r²SCAN+rVV10 predicts that Y4AlN3 [P63/mmc] has a ρ of 5.08 g/cc, a signed distance to the hull of all other phases (positive above) of 88 meV atom⁻¹, a cohesive energy per atom of 6.01 eV/atom and a DOS at EF of 0.25 per eV per atom. As measured, WO3 (P21/c) has a density of 7.16 g/cm³ (specific gravity). r²SCAN+U gives tetragonal WO3 [P4/ncc] a ρ of 7.11 g/cc and a signed distance to the hull of all other phases (positive above) of -53 meV atom⁻¹. PBEsol predicts that Ba5LaTh25P32 [P2/m] has a ρ of 7.61 g/cc and a DOS at EF of 0.44 per eV per atom. r2SCAN gives ScTaC2 [I41/amd] a ρ of 8.95 g/cc, a signed distance to the hull of all other phases (positive above) of 19 meV atom⁻¹, a cohesive energy per atom of 7.59 eV/atom and a DOS at EF of 0.12 per eV per atom.